Task: estimate the r2SCAN+rVV10 result for the reaction MoCl5 → MoCl4* + Cl* on OH-terminated amorphous SiO2 (4.1 OH nm⁻²) (cell footprint 1.45 nm²) (remark: one patch of a glass that a learned potential made; the slab has a lower form).
Answer: d_TS(Cl–Si) of the bond formed in the reaction 2.42 Å, d_TS(Si–O) of the bond cleaved in the reaction 2.16 Å and TS imaginary frequency (lower bound) 167 cm-1